Computed values

* O atom elimination from PdO(OH) upon gas-phase electron capture to leave the Pd(OH)⁻ anion: B2GP-PLYP-D3(BJ)//ωB97X-D3(BJ) (remark: not checked against measurements) thermochemical threshold energy at 0 K 1.00 eV